Simulation summary

tungsten mononitride (Pm-3m, No. 221), one Br atom captured by the N monovacancy, Br coordinated by 4 W and 8 N, vacancy formation energy included, Br from HBr releasing H2, removed N referenced to elemental N
functional: RPBE on rescaled r2SCAN geometries
remark: not checked against measurements; the small cell strains the trapped impurity, raising its energy
solution energy without ZPE correction: 5.66 eV
ZPE-corrected solution energy (ZPE from r2SCAN): 5.68 eV